Hf3TaS2Te5Se [Pm], +1.5% biaxial strain in the (010) plane by r²SCAN+D3(BJ) -> V/N 28.0 A^3/atom
orthorhombic WMo3VC5 [Amm2], +2% uniaxial strain along [001], other dimensions held by DFT (r2SCAN) -> average nearest-neighbour interatomic distance 2.187 Å, d_min(W–first shell) 2.193 Å, longest W–neighbour distance in the first coordination sphere 2.204 Å
Ir7NiGe4 [C2/m] by hybrid DFT (HSE06) -> V/N 13.9 A^3/atom
tetragonal Sc2FeAlC [P4/mmm], at 3 GPa by DFT (PBEsol) -> V/N 14.4 A^3/atom